Simulation summary

Formula; Symmetry; Theory; Calculated band gap [eV]
Lu-Ir-Al compound LuIr2Al3; P6/mmm, hexagonal; r2SCAN; 0.0
KLuTe2; R-3m; DD-r2SCANH; 2.6